DFT results

rVV10 run on TiSHCl [R3m, #160], (0001) in-plane biaxial strain of -1.6% finished: average volume per atom = 14.7 Å³/atom
PET-OMat-S (machine-learned potential) run on BeHg₃STe₃ [Amm2, #38] finished: average volume per atom = 30.4 Å³/atom
DFT-r2SCAN run on RhAu₈ [I4/mmm, #139], uniaxial strain ε = -3% along [001] finished: average volume per atom = 17.1 Å³/atom
DFT-PBEsol run on LaMoN₃ [P2₁/m, #11], (001) in-plane biaxial strain of +1% finished: average volume per atom = 16.6 Å³/atom
DFT-PBEsol run on Hf₄VMoN₄ [Cm, #8] finished: average volume per atom = 12.5 Å³/atom
DFT-PBEsol run on FeIr₂Zn [R-3m, #166], parallel spin configuration finished: average volume per atom = 13.3 Å³/atom
DFT-PBEsol run on FeMnPtAu₅ [Pmm2, #25] finished: average volume per atom = 15.8 Å³/atom
DFT (LDA) run on In5Te6 [C2/m] finished: average volume per atom = 29.5 Å³/atom
DFT-PBEsol run on ZrAgGa [P-62m, #189] finished: average volume per atom = 18.1 Å³/atom
DFT-r2SCAN run on Mg3Si2GeP6 [C2] finished: average volume per atom = 21.2 Å³/atom
DFT-r2SCAN run on Ag₂Cu₂Al [Imm2, #44], uniaxial strain ε = -3% along [100] finished: average volume per atom = 14.4 Å³/atom
DFT-HSE06 run on Nb₅Sb [Cmmm, #65] finished: average volume per atom = 18.3 Å³/atom